compound	system	functional	remark	energy barrier for polarization reversal [meV per formula unit]
Al-doped wurtzite Zn0.67Mg0.33O with Al on 12.5% of cation sites and charge-compensating vacancies on 6.25% of cation sites	no applied stress, one quasirandom Zn23Mg16Al6O48 supercell, lowest-energy route found for polarity inversion of 48 f.u., path unconstrained	DFT-LDA	not checked against measurements	16.3